Calculated properties

SnPtLu in P6̄2m, (101̄0) facet, 6.4 Å film by vdW-DF2 => DOS near EF (about ±0.2 eV) 0.722 states/eV per atom
Al₄RhRu₃ in P4/mmm by DFT (LDA) => computed band-gap energy 0.00 eV
GaIn₂As₂Sb in Pmm2, Al replacing Ga (next to 4 As), 1 in 4 by MACE-MPA-0 (machine-learned potential) => substitution energy -0.24 eV
In₄CuPd in I422, Au replacing Pd, 12.5% Au by DFT-PBEsol => DOS near EF (about ±0.4 eV) 0.400 states/eV per atom
Al₃ZrHf₁₂ in P4/mmm, neutral Hf vacancy defect (site 1 of 5), 32-atom cell, from the pure elements by r2SCAN+D3(BJ)-ATM+SOC (remark: doubtful: it includes the strain energy of another functional's geometry) => defect formation energy 2.66 eV
AlAuNb in I4mm by r2SCAN+SOC => formation enthalpy -0.36 eV/atom
SrMg2Ag4, (100) film, about 11 Å thick (on the ordered crystal's own axes), with Au for the outermost Ag by DFT (r2SCAN) (remark: doubtful) => DOS near EF (about ±0.2 eV) 0.416 states/eV per atom
ZnTl₂F₄ in I4/mmm, (001) facet, 20.7 Å film by DFT (LDA) => computed band-gap energy 3.38 eV